DFT results

Compound, Space group, Case, Theory, Remark, Result
Mg(V0.25Al0.75)2O4, I4_1/amd, random-alloy phase, r2SCAN+U, -, cell volume per atom 9.8 Å³ per atom
tetragonal CaTiO3(101) slab, I4/mcm, terminated by a half layer of CaO over O, r²SCAN, -, mean tensile surface stress (τ11 + τ22)/2 -0.9 N/m
EuRe2O8, P-3m1, -, HSE06, -, calculated bandgap in the monolayer limit 1.29 eV
Cs2Al2As2O7(010) slab, Imm2, "terminated by a half layer of Cs2O over AlO, from the bulk band edges", HSE06, -, electron affinity χ 0.54 eV
ordered SiSe1.5S0.5(100) slab, Cm, "terminated by 2 Se over 2 Si, from the bulk band edges", HSE06, -, electron affinity χ 3.28 eV
La2Zr2O7, C2/m, "Zr on La's site, in the growth that favours it most", r2SCAN with HSE06 band edges, further charges may be stable, defect formation energy E^f for a mid-gap Fermi level -1.01 eV
shandite-type Co3In2S2(10-11) slab, -, terminated by a half layer of CoIn over S, r²SCAN, -, mean tensile surface stress (τ11 + τ22)/2 0.6 N/m
diopside-type CaMgGe2O6, -, substitutional Li impurity at the Mg site, HSE06, -, (2+/3+) triple donor level above the valence band 0.34 eV; (2+/3+) triple donor level below the conduction band 4.84 eV
Sc2MoO6(110) slab, P4_2/mnm, terminated by O over 2 O, r²SCAN, -, energy of occupied surface states above the valence band maximum 0.34 eV; surface LUMO depth below the bulk conduction band minimum 0.22 eV; mean tensile surface stress (τ11 + τ22)/2 0.3 N/m
L12 TiPd3(110) slab, Pm-3m, terminated by a half layer of Pd over TiPd, r²SCAN, -, work function Φ 4.36 eV
IrGa3(100) slab, P4_2/mnm, "terminated by 2 Ga over Ir, from the bulk band edges", HSE06, -, electron affinity χ 4.05 eV
chalcopyrite CdGeP2, -, missing Ge atom, r2SCAN with HSE06 band edges, further charges may be stable, number of unpaired electrons in the +2 charge state 0.00; number of unpaired electrons in the 0 charge state 0.00; number of unpaired electrons in the -1 charge state 1; number of unpaired electrons in the -2 charge state 0.00
3R-MoSe2, R3m, "neutral missing Mo atom, under molybdenum-rich conditions", r2SCAN+rVV10, -, formation enthalpy 6.13 eV
Ba2B10O17, P-1, "neutral missing B atom, 2i, frac. coords. 0.25 0.11 0.7, μ_B at the B-rich limit", r²SCAN, -, formation enthalpy 9.43 eV
K2Ca6Si4O15, P2/c, "Ca antisite on the K site, defect formation energy minimized over growth conditions", r2SCAN with HSE06 band edges, further charges may be stable, defect formation energy E^f for a mid-gap Fermi level -0.40 eV
Sr2MgReO6(001) slab, C2/m, terminated by a half layer of Mg over O, r²SCAN, -, mean tensile surface stress (τ11 + τ22)/2 -0.4 N/m
BaYAgO3(100) slab, P2_1/m, "terminated by Ba over O, from the bulk band edges", HSE06, -, electron affinity χ -1.13 eV
monoclinic HfO2, P21/c, Si on Hf's site next to Y on Hf's site, HSE06, some electrons of Si_Hf–Y_Hf(-2) may be the host's own; some electrons of Si_Hf–Y_Hf(-3) may be the host's own, (3-/2-) triple acceptor level above the valence band 5.23 eV; (3-/2-) triple acceptor level below the conduction band 0.46 eV
Al2SbAs, I-42d, "(101) surface, ending in half a plane of Al over Sb, from the bulk band edges", r2SCAN+rVV10, -, electron affinity χ 3.56 eV
4H-SiC, -, substitutional Ge impurity at the Si site neighboring a substitutional F impurity at the C site, HSE06, -, binding energy (positive if bound) for EF at the VBM 0.17 eV; binding energy (positive if bound) for EF at midgap 0.55 eV; binding energy (positive if bound) for EF at the CBM 0.58 eV; binding energy (positive if bound) for neutral pair from neutral constituents 0.54 eV
GaN, -, F in an interstitial position neighboring a substitutional P impurity at the N site, HSE06, -, metastable (2+/3+) triple donor level above the valence band 1.19 eV; metastable (2+/3+) triple donor level below the conduction band 2.00 eV; metastable (+/2+) double donor level above the valence band 0.70 eV; metastable (+/2+) double donor level below the conduction band 2.50 eV; metastable (0/+) donor level above the valence band 1.78 eV; metastable (0/+) donor level below the conduction band 1.42 eV
Y3CuSiS7(11-20) slab, P6_3, terminated by Y over YS, r²SCAN, -, energy of occupied surface states above the valence band maximum 0.56 eV; surface LUMO depth below the bulk conduction band minimum 0.19 eV; mean tensile surface stress (τ11 + τ22)/2 0.3 N/m
In(NH3)F3, Aem2, -, r2SCAN+rVV10, -, E_exf (unrelaxed layer) 188.3 meV/Å^2; bulk interlayer spacing 4.86 angstrom; nearest atom-pair distance across the interlayer gap 1.88 angstrom
ordered Zr0.5Ti0.5S2, P2/m, -, r2SCAN+rVV10, -, monolayer thickness excluding van der Waals radii 2.89 angstrom; strain ε of the layer when freed from the bulk 0.0 %; bulk interlayer spacing 5.79 angstrom; nearest atom-pair distance across the interlayer gap 3.53 angstrom